Simulation summary

Crystal	Space group	System	Functional	Density of states within about 0.2 eV of the Fermi energy [states/eV per atom]
AgPtCuAl₅	P4mm, no. 99	under uniaxial strain of -0.75% in the [001] direction	WC	0.296